UZn2P2O10 (C2/m) by r2SCAN meta-GGA => formation energy -2.49 eV/atom